1. zinc-blende CdS (F-43m), V substituting for Cd, 1 in 16: r²SCAN ΔE_sub 0.5 eV
2. Fe4CoGa (P4/mmm), zinc-on-gallium substitution, 1 in 4: r²SCAN ΔE_sub 0.3 eV
3. Li2SrPH (Cmcm): PBEsol CBM effective mass 0.77 mₑ
4. NbCo4Au (F-43m), neutral Au-on-Nb antisite, 24-atom cell, from the pure elements: r2SCAN+rVV10 (remark: doubtful: it includes the strain energy of another functional's geometry) ΔE_f 1.1 eV
5. Na3Ba3AsSb2 (P-62m): r²SCAN CBM effective mass 0.27 mₑ
6. MnFe3PtNi3 (Imm2), Zn substituting for Ni (site 2 of 3), 16.7% Zn: PBEsol mean density of states in a window of roughly ±0.4 eV centred on E_F 1.007 states/eV per atom, near-E_F spin polarization -5.29 %, cell spin magnetic moment 23.92 μ_B, max. atomic spin moment m_s 2.745 μ_B
7. UCuC2 (P4/nmm), (100) surface, 3.5 Å film: PBEsol calculated band gap 0.0 eV
8. Mn2Fe4Pt3Ni3 (P4mm): LDA (remark: doubtful: differences from other cells or methods may come from unequal k-meshes, smearings or other settings) max. atomic spin moment m_s 3.221 μ_B
9. Co2PtNi3Al6 (P2/m), (100) surface, 18.3 Å film: HSE06 calculated band gap 0.0 eV
10. TaNbC2 (I4_1/amd), (101) facet, 4.0 Å film: PBEsol mean density of states in a window of roughly ±0.2 eV centred on E_F 0.372 states/eV per atom
11. SrLaNiO4 (I4mm), (100) facet, 5.7 Å film: HSE06 net magnetic moment μ 0.1 μ_B/atom
12. RhPt3In, (001)-oriented film, about 8 Å thick ({110} on the underlying tetragonal axes), with Cd for the outermost In: PBEsol mean density of states in a window of roughly ±0.2 eV centred on E_F 1.165 states/eV per atom
13. MnCu2Ga (Fm-3m): PBEsol length of lattice vector a 5.843 angstrom
14. YGaGe (P3m1), (11-20) facet, 4.1 Å film: HISS calculated band gap 0.0 eV
15. SrPtZn (P-6m2): GAM mean density of states in a window of roughly ±0.4 eV centred on E_F 0.413 states/eV per atom
16. NaCa2AgBr6 (R3), indium-on-calcium substitution (site 1 of 2), 1 in 6: HSE06 calculated largest energy gap near the Fermi level 2.009 eV, calculated occupied-unoccupied gap 0.935 eV, cell spin magnetic moment 1 μ_B, max. atomic spin moment m_s 0.413 μ_B